According to rVV10, CrIBr₂ (No. 5) ((001)-layered antiferromagnetic order) has a cell volume per atom of 29.9 Å3/atom.